Calculated properties

diffusion of the interstitial N along the coincidence interface of NiAl(110) with Ta-terminated WC-type TaN(0001), lattices matched 13:20 by surface cells, in-plane rotation 16.1°, TaN lattice strained to fit by 1.5% and -0.6%
functional: PBEsol
remark: the same calculation in r2SCAN missed its lab check; an idealized interface
ΔE_seg (reference: same defect in bulk NiAl, negative = segregation favored): -2.79 eV

boundary diffusion of the substitutional-Ru/Ni-site-vacancy pair along the Σ3 (112) symmetric tilt boundary with [1-10] tilt axis in CsCl-type NiAl
functional: PBEsol
remark: not checked against measurements; may depend on the cell's width
ΔE_seg (reference: same defect in bulk NiAl, negative = segregation favored): -0.04 eV